First-principles data

We ran r2SCAN on BBi2Ti6 in P-62m, no. 189 and found that its maximum ρλ over the transport axes is 98.1 ×10⁻¹⁶ Ω m².

We ran r2SCAN on Ga4Sr3Zn2 in C2/m, no. 12 and found that its Bader volume averaged over Sr sites is 20.8 Å3, its Bader volume averaged over Zn sites is 25.2 Å3 and its Bader volume averaged over Ga sites is 29.3 Å3.